First-principles data

Q: What does G0W0@r2SCAN give for Mg4BeSi5F30 [P1]?
A: The offset of the lowest direct bandgap above the fundamental bandgap in one-shot GW before excitonic corrections is 0.00 eV.

Q: What does G0W0@r2SCAN give for TiP2S6 [Fdd2]?
A: The offset of the lowest direct bandgap above the fundamental bandgap in one-shot GW before excitonic corrections is 0.02 eV.

Task: estimate the G0W0@r2SCAN result for MgSO4 [Cmcm].
Answer: offset of the lowest direct bandgap above the fundamental bandgap in one-shot GW before excitonic corrections 0.10 eV